## chlorine-passivated (2×1) reconstruction of the germanium (001) surface, outside the reaction site, reaction SiHCl3(g) → SiCl3* + H* (dissociative adsorption) at the two atoms of one dimer (bare Ge and bare Ge), surface cell area 2.56 nm²
transition-state theory on rev-vdW-DF2//r²SCAN+rVV10 results
remark: r2SCAN+rVV10 missed its lab check on barriers
log₁₀ of the rate of crossing the barrier from the gas, per free site, in s⁻¹, at p = 1 Torr and T = 300 °C: -3.6
log₁₀ of the rate of crossing the barrier from the gas, per free site, in s⁻¹, at p = 1 Torr and T = 400 °C: -2.9
log₁₀ of the rate of crossing the barrier from the gas, per free site, in s⁻¹, at p = 1 Torr and T = 500 °C: -2.4
log10[k(300 °C)/s⁻¹], starting from the adsorbed state: 2.8
log10[k(400 °C)/s⁻¹], starting from the adsorbed state: 4.2
log10[k(500 °C)/s⁻¹], starting from the adsorbed state: 5.2

## InAl3As4 (space group P-43m), C on As's site, an ordered alloy
HSE06 + a hydrogenic model with r²SCAN's band mass results
remark: not checked against measurements
acceptor level (0/-) above E_v: 0.09 eV
acceptor level (0/-) below E_c: 2.07 eV

## reactant complex of the gas-phase abstraction Ir(Me-amd)(CO)2 + CH3 → Ir(CH3NC(CH3)NCH2)(CO)2 + CH4, doublet; Me-amd: N,N'-dimethylacetamidinate
r²SCAN-D4//ωB97X-D3(BJ) results
remark: not checked against measurements
relative enthalpy at 298 K (vs. separated reactants): -6.0 kJ mol⁻¹

## N2H4 on Ir(100)
RPBE//rev-vdW-DF2 results
remark: the same calculation in rev-vdW-DF2 missed its lab check on binding energies
adsorption Gibbs free energy ΔG_ads(T, p) at T = 200 °C and p = 10 Pa, harmonic approximation: 0.30 eV
adsorption Gibbs free energy ΔG_ads(T, p) at T = 300 °C and p = 10 Pa, harmonic approximation: 0.56 eV
adsorption Gibbs free energy ΔG_ads(T, p) at T = 400 °C and p = 10 Pa, harmonic approximation: 0.82 eV

## atomic N adsorbed on Al/Cu-terminated η2-CuAl(001) (axes b < c < a)
RPBE//rev-vdW-DF2 results
remark: the same calculation in rev-vdW-DF2 missed its lab check
formation energy relative to NH3(g) and H2(g): 0.77 eV

## LiF(100), ligand transfer F* + Si(CH3)4 → CH3* + SiF(CH3)3, which hands CH3 to a top Li atom (originally bonded to 5 F), 1.18 nm² cell
r²SCAN+rVV10 results
remark: not checked against measurements; includes a rearrangement after desorption
reaction energy of the product desorption step: -0.68 eV

## In-Ga-Zn oxide (amorphous, 1:4:1 metal atomic ratio), Ga atom (bonded to 4 O; 3.74 Å from the defect) at an O vacancy (charge 0; the missing O was bonded to 1 In, 1 Ga and 1 Zn; nearest metals Ga at 1.5 Å, In at 1.6 Å, Zn at 2.2 Å, Ga at 3.3 Å and Ga at 3.6 Å)
LAK on r²SCAN geometries results
remark: such values missed their lab check; a learned potential made the glass
⁷¹Ga NMR quadrupolar coupling parameter C_Q: 15.8 MHz

## In-Ga-Zn oxide (amorphous, 2:1:1 metal atomic ratio), O atom (bonded to 2 Ga and 1 Zn; to 2 Ga and 2 Zn without the defect; 3.10 Å from the defect) at interstitial H (charge -1; as H on metal; nearest metals In at 1.8 Å, Ga at 1.9 Å, Ga at 2.7 Å, Ga at 3.2 Å and In at 3.2 Å)
DFT (r2SCAN) results
remark: such values missed their lab check; a learned potential made the glass; the structure isn't a minimum in HSE06; usually not the lowest form at this charge; includes a lasting rearrangement of the glass
¹⁷O quadrupolar coupling constant C_Q: 4.96 MHz
η (EFG): 0.30

## asymmetric-dimer Si0.5Ge0.5(100)-p(2×2) dosed from the pristine state to 1.6 adsorbed O per nm², surface unit cell of 1.23 nm²
HSE06//r²SCAN+rVV10 results
remark: a rebuilt layer, which a real surface needn't reach; one random arrangement of the alloy; r2SCAN+rVV10 missed its lab check on level shifts
valence band maximum of the slab's upper half relative to vacuum: -5.53 eV
lowest unoccupied state in the upper half of the slab, referenced to the vacuum level: -4.44 eV

## a-GaZnO (Ga:Zn = 1:1), Ga atom (bonded to 4 O; 3.51 Å from the defect) at an O vacancy (charge +2; the missing O was bonded to 2 Ga and 1 Zn; nearest metals Ga at 2.0 Å, Ga at 2.4 Å, Zn at 2.7 Å, Ga at 3.5 Å and Ga at 3.7 Å)
DFT (r2SCAN) results
remark: such values missed their lab check; a learned potential made the glass; the sign means little, as η is near 1
⁷¹Ga NMR quadrupolar coupling parameter C_Q: -10.2 MHz
η (EFG): 0.98

## the reaction Rh(CH2CHCHCH2)(Cp)* → Rh(Cp)* + CH2CHCHCH2* on Rh(211) precovered with 11.2 H per nm², 1.78 nm² cell
harmonic transition-state theory on RPBE//rev-vdW-DF2 results
remark: may be too fast, as any rise to the separated fragments isn't counted
log10 of the forward rate constant in s⁻¹ at 200 °C: 12.7
log10 of the forward rate constant in s⁻¹ at 300 °C: 12.9
log10 of the forward rate constant in s⁻¹ at 400 °C: 13.0
log10 of the reactive sticking coefficient at 300 °C, neglecting site blocking by the layer: -5.3

## α-cristobalite SiO2(101) with 4.9 single silanols per nm², band of the antisymmetric deformation of CH3 bonded to Si (6 modes per cell) at the reacting site before the step O-SiMe3* + SiCl4 → O-SiCl3* + SiMe3Cl (earlier: SiMe3(NMe2) binds at O-H and loses NMe2 as HNMe2), 1.6 nm² cell
r²SCAN+rVV10 results
remark: not checked against measurements
I_IR per cell (E ⊥ surface): 9.4 km/mol

## H_i defect in amorphous In-Ge oxide, cation ratio In:Ge = 5:1, mean value over the sites
HISS results
remark: a learned potential made the glass; leaves out levels buried in the valence band, so may be too shallow
filled Kohn-Sham level of H relative to the conduction band minimum, charge -1: -2.54 eV

## Pt2 Si1 (space group I4/mmm, tetragonal), freestanding [100]-oriented nanowire, 1.09 nm in diameter,, 24 atoms per unit cell, composition Pt16Si8
DFT (r2SCAN) results
mean relative bond-length change Δd/d_0 on relaxing the ideal bulk-truncated structure: -1.3 %
max. NW cross-sectional width (nucleus to nucleus): 10.0 Å

## In-Ga-Zn oxide (amorphous, 2:3:1 metal atomic ratio), Ga atom (bonded to 4 O; 3.52 Å from the defect) at an O vacancy holding one H (charge +1; as H on metal; the missing O was bonded to 2 In and 2 Ga; nearest metals Ga at 1.9 Å, Ga at 2.4 Å, In at 2.4 Å, In at 2.8 Å and In at 3.4 Å)
HSE06 on r²SCAN geometries results
remark: such values missed their lab check; a learned potential made the glass
⁷¹Ga NMR quadrupolar coupling parameter C_Q: -31.8 MHz

## the product complex of the gas-phase ligand exchange Sn(N(CH3)2)4 + BH3 → SnH(N(CH3)2)3 + BH2N(CH3)2, singlet
ωB97X-D3(BJ) results
tin–nitrogen distance for the bond that the reaction cleaves: 2.35 Å
Mayer bond order (MBO) of the Sn–N bond cleaved during the reaction: 0.38
boron–hydrogen distance for the bond that the reaction cleaves: 3.47 Å
Mayer bond order (MBO) of the B–H bond cleaved during the reaction: 0.00
Sn–H distance (bond formed in the reaction): 1.71 Å
Mayer bond order (MBO) of the Sn–H bond created during the reaction: 0.95

## a-InZnO (In:Zn = 1:5), Zn atom (bonded to 3 O; to 4 O without the defect; 1.67 Å from the defect) at an O vacancy (charge 0; the missing O was bonded to 2 In and 2 Zn; nearest metals Zn at 1.7 Å, In at 1.9 Å, In at 2.3 Å, Zn at 2.3 Å and Zn at 2.9 Å)
DFT (r2SCAN) results
remark: not checked against measurements; a learned potential made the glass; it may ionize in a larger cell; with the core hole its sign may differ
initial-state Zn 1s core-level binding energy shift relative to the Zn average in the defect-free film: 0.58 eV
initial-state ΔBE(Zn 1s) vs. the same atom without the defect: 0.88 eV

## wurtzite AlN, Mg_Al–Mg_Al pair, charge -1, spin 1/2, about Cs symmetry, nucleus: Al with 4 N at 1.86 to 1.89 Å, 1.86 Å from the atom with the most spin, mean of 2 alike
hybrid DFT (HSE06) results
remark: the isotropic part lacks core polarization
aluminum-27 A-tensor principal value closest to zero: -24.8 MHz
aluminum-27 A-tensor principal value ranked second by magnitude: -26.6 MHz
largest-magnitude principal component of A(²⁷Al): -27.2 MHz

## monolayer MoSe2 with an adsorbed Sn_6 cluster, no chemical reaction with the support
rev-vdW-DF2 results
remark: the same calculation in r2SCAN+rVV10 missed its lab check
relative energy of the upright or heaped isomer with respect to the flat-lying isomer: -1.25 eV

## Zn at the Σ5 (210)[001] symmetric tilt grain boundary in bcc W, 1.11 solutes per nm² of boundary
DFT-PBEsol results
remark: the same calculation in r2SCAN missed its lab check
min. E_seg, E(most stable segregation site) − E(most stable site in bulk W): -1.13 eV

## monoclinic HfO2 (space group P21/c), Ba on Hf's site next to a vacancy of O, charge -3, spin 1/2, on the O site with 3 Hf at a mean 2.08 Å, about C1 symmetry, nucleus: Hf with 6 O at 2.15 to 2.41 Å, with the most spin
hybrid DFT (HSE06) results
spin density integrated over the atom's Voronoi cell: 0.398 electrons
s-projected spin magnetization within the atom's PAW sphere: 0.006 electrons
p-orbital spin population in the atom's PAW sphere: 0.006 electrons
d-projected spin magnetization within the atom's PAW sphere: 0.263 electrons

## hydroxylated hexagonal La2O3(0001) with a surface OH concentration of 10.0 × 10¹⁴ cm⁻², O atom (bonded to C, and to La of the surface; accepting an H bond from O) of intact adsorbed acetylacetone (enol), surface coverage 0.83 nm⁻²
PBEsol ΔSCF on r²SCAN+rVV10 geometries results
remark: not checked against measurements; one of several forms of this termination; the surface is metastable, as it has a lower form; at best metastable, as a reacted form is lower; a bond of the surface opens; a little less sure, as it converged slowly
O 1s binding energy shift relative to O bonded to C in gas-phase acetylacetone: -2.77 eV

## TiN(001)/m-HfO2(010)/TiN(001) (+7.5 O/nm²), Ti atom (bonded to 1 O at 1.81 Å and 5 N at 2.04 to 2.21 Å; 2.7 Å from the defect's centre; in the electrode's outer plane) at H on O's site (2.0 Å into the monoclinic HfO2(010) from the electrode's outer plane) in a stack
PBEsol ΔSCF on r²SCAN geometries results
remark: atoms' shifts narrowly missed their lab check; one small model of the interface; includes a wider rearrangement of the stack; atoms move off their sites
Ti 2p BE shift vs. the same atom without the defect: 0.03 eV
Ti 2p binding-energy shift excluding final-state screening, vs. the same atom with no defect: 0.22 eV
core-hole screening contribution to the Ti 2p shift with respect to the same atom in the absence of the defect: -0.19 eV

## B1-phase ZnO with Mn occupying 8.33% of cation sites, 0 GPa, Zn44Mn4O48 quasirandom supercell, single configuration
r²SCAN+rVV10 results
remark: not checked against measurements
a lattice parameter: 4.268 Å

## beta-Ga2O3, Li_Ga–H_i pair, charge 0, spin 1/2, on the Ga site with 4 O at a mean 1.84 Å, about C1 symmetry, nucleus: H with 1 O at 0.97 Å, part of the defect, 3.36 Å from the atom with the most spin
PBEsol on HSE06 geometries results
A_iso(¹H): -0.51 MHz
axial component b of the ¹H hyperfine tensor (with A∥ = a + 2b): 1.29 MHz
spin density integrated over the atom's Voronoi cell: 0.000 electrons

## pristine (0001) facet of α-phase Al2O3, Al atom (bonded to 3 N, and to 3 O of the surface) of intact adsorbed Al(NMe2)3, surface coverage 0.73 nm⁻²
PBEsol ΔSCF on r²SCAN+rVV10 geometries results
remark: its lab check passed, but had no case like this; partly dissociated, with a bond stretched by over 18%
E_B(Al 2p3/2) − E_B(substrate Al 2p3/2): 1.07 eV

## gaseous Rh(acac), name: (acetylacetonato)rhodium
binary-encounter-Bethe (BEB) theory on G0W0 levels//ωB97X-D3(BJ) results
remark: not checked against measurements; a ground state's spin is unsure; spin-contaminated
total electron-impact ionization cross section at 8 eV: 0.212 Å²
total electron-impact ionization cross section at 10 eV: 1.48 Å²
total electron-impact ionization cross section at 12 eV: 2.98 Å²
total electron-impact ionization cross section at 15 eV: 5.57 Å²
total electron-impact ionization cross section at 20 eV: 10.6 Å²
total electron-impact ionization cross section at 30 eV: 17.5 Å²

## zincite (ZnO), Al_Zn–Cu_Zn pair, charge 0, C1 symmetry, local vibrational mode: the 4th highest of 7, mostly of atoms other than the defect's Al
DFT (r2SCAN) results
remark: the structure may be metastable in r2SCAN
proportion of the vibrational mode's kinetic energy carried by an O neighbour 1.80 Å away from the Al of the defect (greater share of 2 such neighbours): 0.33
mode kinetic energy fraction on O at 1.80 Å from the defect Al atom (lower value of 2 such neighbors): 0.28
squared amplitude of the normalised mass-weighted eigenvector on one O atom at a distance of 1.79 Å from the defect Al: 0.23
squared amplitude of the normalised mass-weighted eigenvector on one O atom at a distance of 1.75 Å from the defect Al: 0.08
proportion of the vibrational mode's kinetic energy localised on the aluminum of the defect: 0.05

## O6 Pb2 Ti1 Zr1 (space group R3m, rhombohedral), Fe_Zr
hybrid DFT (HSE06) results
remark: the carriers may be the host's own; a charge may not be stable; a further charge may be stable; this method missed its lab check
lowest thermodynamically stable charge state: -4 e

## reaction MoCp(CO)2(NO)* + O* → MoCp(CO)(NO)* + CO2* on Mo(111)
harmonic transition-state theory on optB88-vdW//rev-vdW-DF2 results
remark: the same calculation in rev-vdW-DF2 missed its lab check on barriers; a much lower path may exist; the path's real top is probably higher; only an estimate, as no saddle converged
lg(k_rev/s⁻¹) at 300 °C, site-normalised, unit coverages: -9.1

## C on O's site with added H near the interface of amorphous Al2O3 on amorphous InGa3Zn2O8, 1.8 Å into the amorphous InGa3Zn2O8 from interface 1
DFT (r2SCAN) results
remark: one site in one model; includes a wider rearrangement of the stack; an unsure charge correction; not checked against measurements
binding energy of H relative to a free H atom (positive if bound), charge state +2 before and after binding: 1.42 eV

## In-Ga-Zn oxide (amorphous, 2:1:2 metal atomic ratio), O atom (bonded to 1 In and 2 Ga; 2.73 Å from the defect) at an O vacancy (charge +2; the missing O was bonded to 2 In, 1 Ga and 1 Zn; nearest metals Zn at 2.0 Å, Ga at 2.5 Å, In at 2.6 Å, In at 2.7 Å and Ga at 2.8 Å)
DFT (r2SCAN) results
remark: not checked against measurements; a learned potential made the glass; without the cell's charged background, about 0.2 eV higher per unit of positive charge; with the core hole its sign may differ
initial-state O 1s core-level binding energy shift relative to the O average in the defect-free film: 0.48 eV
initial-state ΔBE(O 1s) vs. the same atom without the defect: 0.41 eV